1. gaseous HfCl(NH2)3, name: triamidochlorohafnium: binary-encounter-Bethe (BEB) theory on G0W0 levels//ωB97X-D3(BJ) (remark: not checked against measurements) electron-impact ionization rate coefficient (Maxwellian electrons, kT = 2 eV) 5.2e-16 m³/s, electron-impact ionization rate coefficient (Maxwellian electrons, kT = 3 eV) 4.1e-15 m³/s, electron-impact ionization rate coefficient (Maxwellian electrons, kT = 5 eV) 2.6e-14 m³/s, electron-impact ionization rate coefficient (Maxwellian electrons, kT = 10 eV) 1.2e-13 m³/s
2. gaseous ZrF2(NMe2), name: (dimethylamido)difluorozirconium: binary-encounter-Bethe (BEB) theory on G0W0 levels//ωB97X-D3(BJ) (remark: not checked against measurements) electron-impact ionization rate coefficient (Maxwellian electrons, kT = 2 eV) 8e-16 m³/s, electron-impact ionization rate coefficient (Maxwellian electrons, kT = 3 eV) 4.3e-15 m³/s, electron-impact ionization rate coefficient (Maxwellian electrons, kT = 5 eV) 2.2e-14 m³/s, electron-impact ionization rate coefficient (Maxwellian electrons, kT = 10 eV) 1e-13 m³/s
3. gaseous GaS, name: gallium monosulfide: binary-encounter-Bethe (BEB) theory on G0W0 levels//ωB97X-D3(BJ) (remark: not checked against measurements) electron-impact ionization rate coefficient (Maxwellian electrons, kT = 2 eV) 5.2e-16 m³/s, electron-impact ionization rate coefficient (Maxwellian electrons, kT = 3 eV) 3.4e-15 m³/s, electron-impact ionization rate coefficient (Maxwellian electrons, kT = 5 eV) 1.8e-14 m³/s, electron-impact ionization rate coefficient (Maxwellian electrons, kT = 10 eV) 7.2e-14 m³/s
4. gaseous VCl3(OtBu), name: (tert-butoxo)trichlorovanadium: binary-encounter-Bethe (BEB) theory on G0W0 levels//ωB97X-D3(BJ) (remark: not checked against measurements) electron-impact ionization rate coefficient (Maxwellian electrons, kT = 2 eV) 4.3e-16 m³/s, electron-impact ionization rate coefficient (Maxwellian electrons, kT = 3 eV) 4.2e-15 m³/s, electron-impact ionization rate coefficient (Maxwellian electrons, kT = 5 eV) 3.1e-14 m³/s, electron-impact ionization rate coefficient (Maxwellian electrons, kT = 10 eV) 1.7e-13 m³/s
5. gaseous Sc(OEt)3, name: triethoxoscandium: binary-encounter-Bethe (BEB) theory on G0W0 levels//ωB97X-D3(BJ) (remark: not checked against measurements) electron-impact ionization rate coefficient (Maxwellian electrons, kT = 2 eV) 6.2e-16 m³/s, electron-impact ionization rate coefficient (Maxwellian electrons, kT = 3 eV) 5.2e-15 m³/s, electron-impact ionization rate coefficient (Maxwellian electrons, kT = 5 eV) 3.4e-14 m³/s, electron-impact ionization rate coefficient (Maxwellian electrons, kT = 10 eV) 1.8e-13 m³/s
6. gaseous c-C4H6F2, name: 1,1-difluorocyclobutane: binary-encounter-Bethe (BEB) theory on G0W0 levels//ωB97X-D3(BJ) (remark: not checked against measurements) electron-impact ionization rate coefficient (Maxwellian electrons, kT = 2 eV) 9.4e-17 m³/s, electron-impact ionization rate coefficient (Maxwellian electrons, kT = 3 eV) 1.1e-15 m³/s, electron-impact ionization rate coefficient (Maxwellian electrons, kT = 5 eV) 9.6e-15 m³/s, electron-impact ionization rate coefficient (Maxwellian electrons, kT = 10 eV) 6.3e-14 m³/s
7. gaseous InCl(NMe3), name: chloro(trimethylamine)indium: binary-encounter-Bethe (BEB) theory on G0W0 levels//ωB97X-D3(BJ) (remark: not checked against measurements) electron-impact ionization rate coefficient (Maxwellian electrons, kT = 2 eV) 8.5e-16 m³/s, electron-impact ionization rate coefficient (Maxwellian electrons, kT = 3 eV) 5.7e-15 m³/s, electron-impact ionization rate coefficient (Maxwellian electrons, kT = 5 eV) 3.2e-14 m³/s, electron-impact ionization rate coefficient (Maxwellian electrons, kT = 10 eV) 1.5e-13 m³/s
8. gaseous PbO2, name: lead dioxide: binary-encounter-Bethe (BEB) theory on Hartree-Fock orbitals with an ωB97M-V threshold (remark: not checked against measurements; too low, as an outer core shell is left out) electron-impact ionization rate coefficient (Maxwellian electrons, kT = 2 eV) 1.4e-16 m³/s, electron-impact ionization rate coefficient (Maxwellian electrons, kT = 3 eV) 1.3e-15 m³/s, electron-impact ionization rate coefficient (Maxwellian electrons, kT = 5 eV) 8.7e-15 m³/s, electron-impact ionization rate coefficient (Maxwellian electrons, kT = 10 eV) 4.6e-14 m³/s
9. gaseous GeMe3I, name: iodotrimethylgermane: binary-encounter-Bethe (BEB) theory on G0W0 levels//ωB97X-D3(BJ) (remark: not checked against measurements) electron-impact ionization rate coefficient (Maxwellian electrons, kT = 2 eV) 7.7e-16 m³/s, electron-impact ionization rate coefficient (Maxwellian electrons, kT = 3 eV) 5.6e-15 m³/s, electron-impact ionization rate coefficient (Maxwellian electrons, kT = 5 eV) 3.3e-14 m³/s, electron-impact ionization rate coefficient (Maxwellian electrons, kT = 10 eV) 1.5e-13 m³/s
10. gaseous Cr(C2H4)(CO)5, name: pentacarbonyl(ethylene)chromium: binary-encounter-Bethe (BEB) theory on Hartree-Fock orbitals with an ωB97M-V threshold (remark: not checked against measurements; its ionization threshold is unsure) electron-impact ionization rate coefficient (Maxwellian electrons, kT = 2 eV) 5.3e-16 m³/s, electron-impact ionization rate coefficient (Maxwellian electrons, kT = 3 eV) 3.4e-15 m³/s, electron-impact ionization rate coefficient (Maxwellian electrons, kT = 5 eV) 2e-14 m³/s, electron-impact ionization rate coefficient (Maxwellian electrons, kT = 10 eV) 1.1e-13 m³/s
11. gaseous HfF2Cl2, name: dichlorodifluorohafnium: binary-encounter-Bethe (BEB) theory on G0W0 levels//ωB97X-D3(BJ) (remark: not checked against measurements) electron-impact ionization rate coefficient (Maxwellian electrons, kT = 2 eV) 1.2e-16 m³/s, electron-impact ionization rate coefficient (Maxwellian electrons, kT = 3 eV) 1.4e-15 m³/s, electron-impact ionization rate coefficient (Maxwellian electrons, kT = 5 eV) 1.2e-14 m³/s, electron-impact ionization rate coefficient (Maxwellian electrons, kT = 10 eV) 7.4e-14 m³/s
12. gaseous InI, name: indium monoiodide: binary-encounter-Bethe (BEB) theory on G0W0 levels//ωB97X-D3(BJ) (remark: not checked against measurements) electron-impact ionization rate coefficient (Maxwellian electrons, kT = 2 eV) 9.1e-16 m³/s, electron-impact ionization rate coefficient (Maxwellian electrons, kT = 3 eV) 5.6e-15 m³/s, electron-impact ionization rate coefficient (Maxwellian electrons, kT = 5 eV) 2.7e-14 m³/s, electron-impact ionization rate coefficient (Maxwellian electrons, kT = 10 eV) 1e-13 m³/s
13. gaseous PtOCl2, name: dichlorooxoplatinum: binary-encounter-Bethe (BEB) theory on G0W0 levels//ωB97X-D3(BJ) (remark: not checked against measurements; a ground state's spin is unsure) electron-impact ionization rate coefficient (Maxwellian electrons, kT = 2 eV) 2.4e-16 m³/s, electron-impact ionization rate coefficient (Maxwellian electrons, kT = 3 eV) 2.3e-15 m³/s, electron-impact ionization rate coefficient (Maxwellian electrons, kT = 5 eV) 1.7e-14 m³/s, electron-impact ionization rate coefficient (Maxwellian electrons, kT = 10 eV) 9.2e-14 m³/s
14. gaseous NbCl5(OH2), name: aquapentachloroniobium: binary-encounter-Bethe (BEB) theory on G0W0 levels//ωB97X-D3(BJ) (remark: not checked against measurements) electron-impact ionization rate coefficient (Maxwellian electrons, kT = 2 eV) 4.7e-16 m³/s, electron-impact ionization rate coefficient (Maxwellian electrons, kT = 3 eV) 4.6e-15 m³/s, electron-impact ionization rate coefficient (Maxwellian electrons, kT = 5 eV) 3.2e-14 m³/s, electron-impact ionization rate coefficient (Maxwellian electrons, kT = 10 eV) 1.7e-13 m³/s
15. gaseous AlH(NH2)2, name: diamidohydridoaluminium: binary-encounter-Bethe (BEB) theory on G0W0 levels//ωB97X-D3(BJ) (remark: not checked against measurements) electron-impact ionization rate coefficient (Maxwellian electrons, kT = 2 eV) 2.8e-16 m³/s, electron-impact ionization rate coefficient (Maxwellian electrons, kT = 3 eV) 2.2e-15 m³/s, electron-impact ionization rate coefficient (Maxwellian electrons, kT = 5 eV) 1.4e-14 m³/s, electron-impact ionization rate coefficient (Maxwellian electrons, kT = 10 eV) 6.7e-14 m³/s
16. gaseous TeHF, name: fluorohydridotellurium: binary-encounter-Bethe (BEB) theory on G0W0 levels//ωB97X-D3(BJ) (remark: not checked against measurements) electron-impact ionization rate coefficient (Maxwellian electrons, kT = 2 eV) 3.3e-16 m³/s, electron-impact ionization rate coefficient (Maxwellian electrons, kT = 3 eV) 2.1e-15 m³/s, electron-impact ionization rate coefficient (Maxwellian electrons, kT = 5 eV) 1.1e-14 m³/s, electron-impact ionization rate coefficient (Maxwellian electrons, kT = 10 eV) 5.1e-14 m³/s
17. gaseous BMeEt, name: ethyl(methyl)boron: binary-encounter-Bethe (BEB) theory on G0W0 levels//ωB97X-D3(BJ) (remark: not checked against measurements) electron-impact ionization rate coefficient (Maxwellian electrons, kT = 2 eV) 5e-16 m³/s, electron-impact ionization rate coefficient (Maxwellian electrons, kT = 3 eV) 3e-15 m³/s, electron-impact ionization rate coefficient (Maxwellian electrons, kT = 5 eV) 1.7e-14 m³/s, electron-impact ionization rate coefficient (Maxwellian electrons, kT = 10 eV) 8.4e-14 m³/s
18. gaseous ScCl2(OSiMe3), name: dichloro(trimethylsiloxo)scandium: binary-encounter-Bethe (BEB) theory on Hartree-Fock orbitals with an ωB97M-V threshold (remark: not checked against measurements) electron-impact ionization rate coefficient (Maxwellian electrons, kT = 2 eV) 3.6e-16 m³/s, electron-impact ionization rate coefficient (Maxwellian electrons, kT = 3 eV) 3.5e-15 m³/s, electron-impact ionization rate coefficient (Maxwellian electrons, kT = 5 eV) 2.6e-14 m³/s, electron-impact ionization rate coefficient (Maxwellian electrons, kT = 10 eV) 1.5e-13 m³/s
19. gaseous HfCl3I, name: trichloroiodohafnium: binary-encounter-Bethe (BEB) theory on G0W0 levels//ωB97X-D3(BJ) (remark: not checked against measurements) electron-impact ionization rate coefficient (Maxwellian electrons, kT = 2 eV) 4.6e-16 m³/s, electron-impact ionization rate coefficient (Maxwellian electrons, kT = 3 eV) 4.2e-15 m³/s, electron-impact ionization rate coefficient (Maxwellian electrons, kT = 5 eV) 2.9e-14 m³/s, electron-impact ionization rate coefficient (Maxwellian electrons, kT = 10 eV) 1.5e-13 m³/s
20. gaseous W(O)Me2, name: dimethyloxotungsten: binary-encounter-Bethe (BEB) theory on G0W0 levels//ωB97X-D3(BJ) (remark: not checked against measurements; a ground state's spin is unsure) electron-impact ionization rate coefficient (Maxwellian electrons, kT = 2 eV) 4.8e-16 m³/s, electron-impact ionization rate coefficient (Maxwellian electrons, kT = 3 eV) 3.5e-15 m³/s, electron-impact ionization rate coefficient (Maxwellian electrons, kT = 5 eV) 2.1e-14 m³/s, electron-impact ionization rate coefficient (Maxwellian electrons, kT = 10 eV) 1e-13 m³/s
21. gaseous InMe2(OiPr), name: isopropoxodimethylindium: binary-encounter-Bethe (BEB) theory on Hartree-Fock orbitals with an ωB97M-V threshold (remark: not checked against measurements) electron-impact ionization rate coefficient (Maxwellian electrons, kT = 2 eV) 5.4e-16 m³/s, electron-impact ionization rate coefficient (Maxwellian electrons, kT = 3 eV) 4e-15 m³/s, electron-impact ionization rate coefficient (Maxwellian electrons, kT = 5 eV) 2.6e-14 m³/s
22. gaseous thd, name: the neutral radical of the 2,2,6,6-tetramethyl-3,5-heptanedionato ligand: binary-encounter-Bethe (BEB) theory on G0W0 levels//ωB97X-D3(BJ) (remark: not checked against measurements) electron-impact ionization rate coefficient (Maxwellian electrons, kT = 2 eV) 4.8e-16 m³/s, electron-impact ionization rate coefficient (Maxwellian electrons, kT = 3 eV) 4.6e-15 m³/s, electron-impact ionization rate coefficient (Maxwellian electrons, kT = 5 eV) 3.5e-14 m³/s, electron-impact ionization rate coefficient (Maxwellian electrons, kT = 10 eV) 2e-13 m³/s
23. gaseous RuH2(CO)3, name: tricarbonyldihydridoruthenium: binary-encounter-Bethe (BEB) theory on G0W0 levels//ωB97X-D3(BJ) (remark: not checked against measurements) electron-impact ionization rate coefficient (Maxwellian electrons, kT = 2 eV) 4.2e-16 m³/s, electron-impact ionization rate coefficient (Maxwellian electrons, kT = 3 eV) 3.2e-15 m³/s, electron-impact ionization rate coefficient (Maxwellian electrons, kT = 5 eV) 2e-14 m³/s, electron-impact ionization rate coefficient (Maxwellian electrons, kT = 10 eV) 1e-13 m³/s
24. gaseous MoCl4(NEtMe), name: tetrachloro(ethylmethylamido)molybdenum: binary-encounter-Bethe (BEB) theory on G0W0 levels//ωB97X-D3(BJ) (remark: not checked against measurements) electron-impact ionization rate coefficient (Maxwellian electrons, kT = 2 eV) 7.7e-16 m³/s, electron-impact ionization rate coefficient (Maxwellian electrons, kT = 3 eV) 6.5e-15 m³/s, electron-impact ionization rate coefficient (Maxwellian electrons, kT = 5 eV) 4.2e-14 m³/s, electron-impact ionization rate coefficient (Maxwellian electrons, kT = 10 eV) 2.2e-13 m³/s
25. gaseous GaMe(OEt), name: ethoxo(methyl)gallium: binary-encounter-Bethe (BEB) theory on G0W0 levels//ωB97X-D3(BJ) (remark: not checked against measurements) electron-impact ionization rate coefficient (Maxwellian electrons, kT = 2 eV) 5.1e-16 m³/s, electron-impact ionization rate coefficient (Maxwellian electrons, kT = 3 eV) 3.4e-15 m³/s, electron-impact ionization rate coefficient (Maxwellian electrons, kT = 5 eV) 2e-14 m³/s, electron-impact ionization rate coefficient (Maxwellian electrons, kT = 10 eV) 1e-13 m³/s
26. gaseous GeMe3(CH2Ph), name: (benzyl)trimethylgermane: binary-encounter-Bethe (BEB) theory on G0W0 levels//ωB97X-D3(BJ) (remark: not checked against measurements) electron-impact ionization rate coefficient (Maxwellian electrons, kT = 2 eV) 1e-15 m³/s, electron-impact ionization rate coefficient (Maxwellian electrons, kT = 3 eV) 7.4e-15 m³/s, electron-impact ionization rate coefficient (Maxwellian electrons, kT = 5 eV) 4.5e-14 m³/s, electron-impact ionization rate coefficient (Maxwellian electrons, kT = 10 eV) 2.2e-13 m³/s
27. gaseous Se(NH2), name: amidoselenium: binary-encounter-Bethe (BEB) theory on G0W0 levels//ωB97X-D3(BJ) (remark: not checked against measurements) electron-impact ionization rate coefficient (Maxwellian electrons, kT = 2 eV) 5.1e-16 m³/s, electron-impact ionization rate coefficient (Maxwellian electrons, kT = 3 eV) 3.1e-15 m³/s, electron-impact ionization rate coefficient (Maxwellian electrons, kT = 5 eV) 1.6e-14 m³/s, electron-impact ionization rate coefficient (Maxwellian electrons, kT = 10 eV) 6.5e-14 m³/s
28. gaseous CdI2, name: cadmium diiodide: binary-encounter-Bethe (BEB) theory on G0W0 levels//ωB97X-D3(BJ) (remark: not checked against measurements) electron-impact ionization rate coefficient (Maxwellian electrons, kT = 2 eV) 8.1e-16 m³/s, electron-impact ionization rate coefficient (Maxwellian electrons, kT = 3 eV) 5.8e-15 m³/s, electron-impact ionization rate coefficient (Maxwellian electrons, kT = 5 eV) 3.2e-14 m³/s, electron-impact ionization rate coefficient (Maxwellian electrons, kT = 10 eV) 1.4e-13 m³/s
29. gaseous Ga(NEt2)2, name: bis(diethylamido)gallium: binary-encounter-Bethe (BEB) theory on G0W0 levels//ωB97X-D3(BJ) (remark: not checked against measurements) electron-impact ionization rate coefficient (Maxwellian electrons, kT = 2 eV) 1.4e-15 m³/s, electron-impact ionization rate coefficient (Maxwellian electrons, kT = 3 eV) 8.7e-15 m³/s, electron-impact ionization rate coefficient (Maxwellian electrons, kT = 5 eV) 4.9e-14 m³/s, electron-impact ionization rate coefficient (Maxwellian electrons, kT = 10 eV) 2.4e-13 m³/s
30. gaseous SbMe2(NHtBu), name: (tert-butylamido)dimethylantimony: binary-encounter-Bethe (BEB) theory on G0W0 levels//ωB97X-D3(BJ) (remark: not checked against measurements) electron-impact ionization rate coefficient (Maxwellian electrons, kT = 2 eV) 9e-16 m³/s, electron-impact ionization rate coefficient (Maxwellian electrons, kT = 3 eV) 6.4e-15 m³/s, electron-impact ionization rate coefficient (Maxwellian electrons, kT = 5 eV) 3.9e-14 m³/s, electron-impact ionization rate coefficient (Maxwellian electrons, kT = 10 eV) 1.9e-13 m³/s
31. gaseous MoOCl(OtBu), name: (tert-butoxo)chlorooxomolybdenum: binary-encounter-Bethe (BEB) theory on G0W0 levels//ωB97X-D3(BJ) (remark: not checked against measurements) electron-impact ionization rate coefficient (Maxwellian electrons, kT = 2 eV) 4.8e-16 m³/s, electron-impact ionization rate coefficient (Maxwellian electrons, kT = 3 eV) 4.1e-15 m³/s, electron-impact ionization rate coefficient (Maxwellian electrons, kT = 5 eV) 2.8e-14 m³/s, electron-impact ionization rate coefficient (Maxwellian electrons, kT = 10 eV) 1.5e-13 m³/s
32. gaseous V(NtBu)Br3, name: tribromo(tert-butylimido)vanadium: binary-encounter-Bethe (BEB) theory on Hartree-Fock orbitals with an ωB97M-V threshold (remark: not checked against measurements; its ionization threshold is unsure) electron-impact ionization rate coefficient (Maxwellian electrons, kT = 2 eV) 5.9e-16 m³/s, electron-impact ionization rate coefficient (Maxwellian electrons, kT = 3 eV) 5.1e-15 m³/s, electron-impact ionization rate coefficient (Maxwellian electrons, kT = 5 eV) 3.4e-14 m³/s, electron-impact ionization rate coefficient (Maxwellian electrons, kT = 10 eV) 1.8e-13 m³/s